Computed values

monoclinic Ag-In compound Ag2In5(100) slab (space group C2/m), 5.0 Å thin film | GGA-PBE (remark: doubtful) | average DOS within approximately ±0.2 eV of the Fermi level 0.548 states/eV per atom
rock-salt YS (space group Fm-3m), (001) surface, 21.8 Å film | r2SCAN meta-GGA | average DOS within approximately ±0.2 eV of the Fermi level 0.395 states/eV per atom
monoclinic CuF2(001) slab (space group P21/c), 7.0 Å thin film | r2SCAN meta-GGA | average DOS within approximately ±0.2 eV of the Fermi level 0.635 states/eV per atom
cubic Pr (space group Fm-3m) | GGA-PBEsol | average DOS within approximately ±0.2 eV of the Fermi level 6.243 states/eV per atom | Fermi velocity averaged over the Fermi surface 1.440 10⁵ m/s | spin polarization near the Fermi level 68.95 % | largest single-site spin moment (m_max) 1.611 Bohr magnetons; vs experimental value: Pr (α-dcph, P63/mmc): ordered moment 0.36 μB (for Pr)
hexagonal HfN (hafnium nitride) (space group P63/mmc) | PW91 | average DOS within approximately ±0.2 eV of the Fermi level 0.251 states/eV per atom
rhombohedral SiTiN2(11-20) slab (space group R-3m), 4.2 Å thin film | GGA-PBEsol | average DOS within approximately ±0.2 eV of the Fermi level 0.522 states/eV per atom
NbNiSi (space group F-43m) | optB88-vdW | average DOS within approximately ±0.2 eV of the Fermi level 0.956 states/eV per atom | Fermi velocity averaged over the Fermi surface 3.060 10⁵ m/s
hcp Zn (space group P63/mmc), (0001) surface, 11.6 Å film | GGA-PBE | average DOS within approximately ±0.2 eV of the Fermi level 0.189 states/eV per atom
rock-salt TiN (space group Fm-3m), (001) surface, 19.1 Å film | GGA-PBEsol | average DOS within approximately ±0.2 eV of the Fermi level 0.413 states/eV per atom
PtCo2Si6 (space group Immm) | GGA-PBE | average DOS within approximately ±0.2 eV of the Fermi level 0.300 states/eV per atom
fluorite-type NiSi2(111) slab, 9.3 Å thin film | GGA-PBE | average DOS within approximately ±0.2 eV of the Fermi level 0.341 states/eV per atom
monoclinic VSnSe4 (vanadium tin selenide) (space group P2/m), two-dimensional crystal, 2 monolayers | DFT-LDA | average DOS within approximately ±0.2 eV of the Fermi level 0.618 states/eV per atom | spin polarization near the Fermi level 53.19 % | largest single-site spin moment (m_max) 0.897 Bohr magnetons
hexagonal Hf-Zr compound HfZr(11-20) slab (space group P-6m2), 4.8 Å thin film | GGA-PBEsol | average DOS within approximately ±0.2 eV of the Fermi level 1.246 states/eV per atom
trigonal Rh-Co compound RhCo2(10-10) slab (space group P-3m1), 6.7 Å thin film | GGA-PBEsol | average DOS within approximately ±0.2 eV of the Fermi level 1.326 states/eV per atom | spin polarization near the Fermi level -30.07 % | largest single-site spin moment (m_max) 1.887 Bohr magnetons
In4NAs3 (space group R3m) | r2SCAN meta-GGA | average DOS within approximately ±0.2 eV of the Fermi level 0.079 states/eV per atom
monoclinic Nb-Mo compound Nb2Mo3(010) slab (space group C2/m), 13.5 Å thin film | r2SCAN meta-GGA | average DOS within approximately ±0.2 eV of the Fermi level 0.714 states/eV per atom
dhcp Al(0001) slab, 16.6 Å thin film | GGA-PBEsol | average DOS within approximately ±0.2 eV of the Fermi level 0.423 states/eV per atom
rhombohedral VTaC2 (vanadium tantalum carbide) (space group R-3m), (11-20) surface plane, 9.2 Å thin film | GGA-PBEsol | average DOS within approximately ±0.2 eV of the Fermi level 0.487 states/eV per atom
AuCuSn2 (space group Imm2), (010) surface, 5.3 Å film | GGA-PBE | average DOS within approximately ±0.2 eV of the Fermi level 0.592 states/eV per atom
monoclinic SrLaPd4As4 (strontium lanthanum palladium arsenide) (space group C2/m), (010) surface plane, 8.6 Å thin film | GGA-PBE | average DOS within approximately ±0.2 eV of the Fermi level 0.430 states/eV per atom
monoclinic SnHfS2Se2 (space group Cm), two-dimensional crystal, layer number N = 1 | DFT-LDA | average DOS within approximately ±0.2 eV of the Fermi level 0.189 states/eV per atom
hexagonal CoSe (cobalt selenide) (space group P63/mmc), (10-10) surface plane, 12.3 Å thin film | DFT-LDA | average DOS within approximately ±0.2 eV of the Fermi level 0.863 states/eV per atom
monoclinic Ga-Al compound GaAl6 (space group C2/m) | DFT-LDA | average DOS within approximately ±0.2 eV of the Fermi level 0.395 states/eV per atom
WP2 (space group Cmc21) | DFT-LDA | average DOS within approximately ±0.2 eV of the Fermi level 0.183 states/eV per atom
monoclinic FeMoSi2 (iron molybdenum silicide) (space group P21), (100) surface plane, 9.3 Å thin film | r2SCAN+rVV10 | average DOS within approximately ±0.2 eV of the Fermi level 0.561 states/eV per atom | spin polarization near the Fermi level -9.56 % | largest single-site spin moment (m_max) 2.220 Bohr magnetons
cubic V-Fe-Co-Al compound VFeCoAl(110) slab (space group F-43m), 7.9 Å thin film | PBE+rVV10L | average DOS within approximately ±0.2 eV of the Fermi level 0.786 states/eV per atom | largest single-site spin moment (m_max) 0.032 Bohr magnetons
FeBiSbTe4 (space group R3m), sheet, 1 layer | rev-vdW-DF2 | average DOS within approximately ±0.2 eV of the Fermi level 0.732 states/eV per atom | spin polarization near the Fermi level -54.48 % | largest single-site spin moment (m_max) 3.088 Bohr magnetons
orthorhombic LaGaSb2 (lanthanum gallium antimonide) (space group C2221), (110) surface plane, 4.3 Å thin film | GGA-PBEsol (remark: doubtful) | average DOS within approximately ±0.2 eV of the Fermi level 0.619 states/eV per atom
rutile VO2 | r2SCAN meta-GGA | average DOS within approximately ±0.2 eV of the Fermi level 0.771 states/eV per atom
CoPtSi2 (space group Pmc21), (010) surface, 5.9 Å film | r2SCAN meta-GGA | average DOS within approximately ±0.2 eV of the Fermi level 0.448 states/eV per atom
orthorhombic MnCoB2 (manganese cobalt boride) (space group Pmn21), (100) surface plane, 7.5 Å thin film | GGA-PBEsol | average DOS within approximately ±0.2 eV of the Fermi level 0.473 states/eV per atom | spin polarization near the Fermi level -55.73 % | largest single-site spin moment (m_max) 2.561 Bohr magnetons
hexagonal AlB2 (aluminum boride) (space group P6/mmm), (11-20) surface plane, 12.0 Å thin film | GGA-PBEsol | average DOS within approximately ±0.2 eV of the Fermi level 0.163 states/eV per atom